Simulation summary

Crystal, Case, Functional, Remark, Result
"aqueous conversion of [Zr(C6H5O7)(OH)2(H2O)2]⁻ (capped octahedral, singlet, ligand bound by 1 alcohol O and 2 carboxyl O, protonated at carboxyl O) to [Zr(C6H6O7)(OH)3]⁻ (octahedral, singlet, ligand bound by 1 alcohol OH and 2 carboxyl O, protonated at carboxyl O and coordinated alcohol O)", "balanced by liquid water; ligand, in any protonation state: citrate", r2SCAN-D4/SMD//B3LYP-D4 with no outer waters, not checked against measurements, ΔG⦵ at 25 °C -0.9 kJ/mol
ZB InAs, "substitutional antimony impurity at the indium site, defect charge of +2", PBEsol (partly with r2SCAN force constants) + T-matrix, not checked against measurements; the defect's scattering is probably a little low; a charged defect's resonance can depend on the cell's size; the host's gap nearly or wholly closes in this functional, "lowest resonance frequency in phonon scattering from the phase shifts, including broad resonances 2.2 THz"